DFT results

Q: What does DFT (PBEsol) give for La3Au3Sb2AsH3 in No. 146 (remark: doubtful: the gap is so narrow that the bands may be inverted)?
A: The mean electron mass is 0.65 electron masses.

Task: estimate the AM05 result for Ba3Al2O6 in No. 139 (remark: doubtful).
Answer: mean electron mass 1.03 electron masses

Task: estimate the HSE06 hybrid DFT result for CsBe4As3 in No. 123 (+1.5% [001] uniaxial strain).
Answer: mean electron mass 0.35 electron masses

Task: estimate the WC result for MgZrO3 in No. 99.
Answer: mean electron mass 0.45 electron masses

Task: estimate the r2SCAN meta-GGA result for KZn2I5 in No. 5.
Answer: mean electron mass 0.38 electron masses

Q: What does r2SCAN+rVV10 give for H2Ca2O3 in No. 164 (-1.6% [11-20] uniaxial strain)?
A: The mean electron mass is 0.52 electron masses.

Task: estimate the r2SCAN+D4 result for C16H30Si2 in No. 2 (at 1 gigapascals) (remark: doubtful).
Answer: mean electron mass 5.02 electron masses

Task: estimate the DFT (PBEsol) result for ordered Al0.5Ga0.5PTe2Se2 in No. 1 (+1% [100] uniaxial strain).
Answer: mean electron mass 0.64 electron masses

Q: What does r2SCAN meta-GGA give for delafossite CuAlO2 in No. 166 (+1% [0001] uniaxial strain)?
A: The mean electron mass is 0.70 electron masses.

Q: What does rev-vdW-DF2 give for WTe2 in P-6m2 (-1.5% biaxial strain in the (0001) plane, other dimensions held)?
A: The mean electron mass is 0.42 electron masses.

Task: estimate the r2SCAN meta-GGA result for BaSr3O3 in No. 46 (remark: doubtful).
Answer: mean electron mass 0.37 electron masses

Task: estimate the BEEF-vdW result for PdTl2F6 in No. 164.
Answer: mean electron mass 3.66 electron masses